Computed values

LAK predicts that Mg3Zn5S8 in Pm has a mh* (harmonic average over directions) of 0.626 m_0.
DFT (PBE) gives tetragonal Mg₂ZrHfO₆ in P4/mmm an elastic stiffness constant C33 of 341.5 GPa, an elastic stiffness constant C44 of 47.15 GPa, a νH of 0.306, an aggregate compressional wave velocity VP of 7.191 km/s, an aggregate shear-wave velocity VS of 3.801 km/s and a θD from elastic constants of 529.1 K.
DFT (PBEsol) gives cubic cerium monosulfide (CeS) in Fm3̄m a density ρ of 6.517 g cm⁻³, a ⟨dNN⟩ of 2.799 Å, a lattice constant a of 5.599 Å and an average distance from the S site to its 6 nearest neighbors of 2.799 Å. Experimentally, it has a density of 5.9 g/cm³ (cubic, 293 K) and a = 5.78 Å (NaCl type).
HSE06 hybrid DFT gives Ca2TiZrO6 in P4/mmm (at 2 GPa) a theoretical energy band gap of 3.9 eV.
WC predicts that trigonal InGa₂P₃ in P3m1 (+1.5% isotropic strain within the (0001) plane) has an electron effective mass of 0.08 m_0.
RPBE gives CuAu-ordered Ga₀.₅Al₀.₅N a volume of 11 Å^3/atom.
DFT (PBEsol) predicts that rhombohedral ordered CdSe₀.₅Te₀.₅ in R3̄m has an elastic stiffness constant C13 of 48.60 GPa, an elastic stiffness constant C33 of 93.02 GPa, an elastic stiffness constant C44 of 31.95 GPa, a νH of 0.323, an aggregate compressional wave velocity VP of 3.641 km/s and an aggregate shear-wave velocity VS of 1.861 km/s.
PBE+D3(BJ) predicts that TiPBr in P3m1 (-1% biaxial strain in the (0001) plane) has a lattice constant a of 3.456 Å, a lattice constant c of 5.912 Å, a density ρ of 4.311 g cm⁻³, a ⟨dNN⟩ of 2.475 Å, a distance from titanium to the closest atom in its first coordination shell of 2.376 Å and a distance from titanium to the furthest atom in its first coordination sphere of 2.673 Å.
MACE-MPA-0 (machine-learned potential) gives orthorhombic ordered InSe₀.₅S₀.₅ in Pmn2₁ (+1.6% isotropic strain within the (001) plane) a volume of 28 Å^3/atom.
DFT-LDA predicts that rhombohedral BiFe₂AlO₆ in R3 (applied [11̄00]–[0001] shear of +1.2%) has a largest on-site spin moment of 3.882 μ_B.
PET-OMAD-S+D3(BJ) (machine-learned potential) predicts that orthorhombic ordered W₀.₅Mo₀.₅Se₂ in Pmmn (-1.5% uniaxial strain parallel to [001]) (remark: without LO-TO splitting) has an ω_max(Γ) of 350 cm⁻¹.
DFT (PBE) predicts that SnSiO4 in C2 (+1.5% uniaxial strain along [010]) (remark: doubtful) has a mh* (harmonic average over directions) of 1.891 m_0.
DFT (PBE) predicts that tetragonal Cu₂ZnTiSe₄ in I4̄2m has a mh* (harmonic average over directions) of 1.490 m_0.
r2SCAN meta-GGA predicts that Co2OS in P-4m2 (spins ferromagnetic) has a density of electronic states g(E) within roughly 0.4 eV on either side of the Fermi level of 0.732 states/eV per atom, a spin polarisation of the electronic states near the Fermi level of -84.43 % and a largest on-site spin moment of 0.973 μ_B.
PBE+U predicts that trigonal AgCdFeF₆ in P321 has a theoretical E_CBM − E_VBM over the mesh k-points only (may exceed the true Eg, taken as 0 if below 0.1 eV) of 1.64 eV.
DFT (PBEsol) predicts that Ba2ZrTiO6 in P4mm (-3% biaxial strain in the (001) plane) has a lattice constant a of 5.562 Å, a lattice constant c of 4.295 Å, a density ρ of 6.371 g cm⁻³, a ⟨dNN⟩ of 2.096 Å, a distance from zirconium to the closest atom in its first coordination shell of 2.039 Å and a distance from zirconium to the furthest atom in its first coordination sphere of 2.225 Å.